compound, space group, functional, net moment without the 4f moments of Tm [μB per formula unit]
K3Ce2TmS6, C2/m, r2SCAN+rVV10, 0.00
Rb2GdTmO4, P-3m1, DFT (r2SCAN), 0.00